DFT results

1. o-HfO2 (Pca21), Mg_{Hf}, net magnetization 1 μB (q = -1), 0 μB (q = -2): HISS (remark: one charge is never the lowest (negative U); such values missed their lab check) FWHM at 0 K of the luminescence from electron capture by a centre of charge -1 0.58 eV
2. HfZrO4 (Pc), Cr_{Hf}, net magnetization 1 μB (q = +1), 2 μB (q = 0): HISS (remark: such values missed their lab check) FWHM at 0 K of the luminescence from electron capture by a centre of charge +1 0.57 eV
3. 4H-SiC (P63mc), C_{i}–C_{i} pair, net magnetization 0 μB (q = +2), 1 μB (q = +1): DD-r2SCAN (remark: such values missed their lab check) FWHM at 0 K of the luminescence from electron capture by a centre of charge +2 0.57 eV
4. monoclinic ZrO2 (P21/c), Bi_{Zr}, net magnetization 0 μB (q = +1), 1 μB (q = 0): HSE06 (remark: one charge is never the lowest (negative U); such values missed their lab check) FWHM at 0 K of the luminescence from electron capture by a centre of charge +1 0.64 eV
5. α-Al2O3 (R-3c), Co on Al's site, net spin 0 μB at charge 0 and 1 μB at charge -1, in a metastable form at charge -1: HSE06 (remark: a lower electronic state was found; such values missed their lab check) FWHM at 0 K of the luminescence from electron capture by a centre of charge 0 0.82 eV, PL FWHM (0 K, hole capture, initial charge -1) 0.77 eV
6. zinc-blende GaP (F-43m), Ag on Ga's site, net spin 1 μB at charge -1 and 0 μB at charge -2: HSE06 (remark: such values missed their lab check) FWHM at 0 K of the luminescence from electron capture by a centre of charge -1 0.13 eV, PL FWHM (0 K, hole capture, initial charge -2) 0.13 eV
7. beta-Si3N4, Va_{N}–Al_{Si} pair, on N bonded to 3 Si at 1.73 Å on average, magnetization 0 μB per cell at charge +2 and 1 μB per cell at charge +1: HSE06 (remark: one charge is never the lowest (negative U); such values missed their lab check) FWHM at 0 K of the luminescence from electron capture by a centre of charge +2 0.62 eV
8. cubic diamond (C), Se_{C}, spin magnetic moments of 0 and 1 μB in charge states 0 and -1, respectively, metastable in charge state 0: HSE06 (remark: such values missed their lab check) PL FWHM (0 K, hole capture, initial charge -1) 0.28 eV
9. alpha-quartz SiO2, Va_{O}–Va_{O} pair, spin magnetic moments of 1 and 0 μB in charge states +1 and 0, respectively, metastable in charge state 0: DD-r2SCAN (remark: one charge is never the lowest (negative U); such values missed their lab check) FWHM at 0 K of the luminescence from electron capture by a centre of charge +1 0.66 eV, PL FWHM (0 K, hole capture, initial charge 0) 0.68 eV
10. wurtzite AlN, Va_{N}–Va_{Al} pair, net magnetization 1 μB (q = -1), 0 μB (q = -2): DD-r2SCAN (remark: such values missed their lab check) FWHM at 0 K of the luminescence from electron capture by a centre of charge -1 0.59 eV
11. rhombohedral perovskite LaAlO3, Cr_{Al}, net magnetization 1 μB (q = +2), 2 μB (q = +1): DD-r2SCAN (remark: a lower electronic state was found; such values missed their lab check) FWHM at 0 K of the luminescence from electron capture by a centre of charge +2 0.56 eV
12. zincblende GaAs, W_{i}, net magnetization 3 μB (q = +3), 2 μB (q = +2): HISS (remark: such values missed their lab check) FWHM at 0 K of the luminescence from electron capture by a centre of charge +3 0.13 eV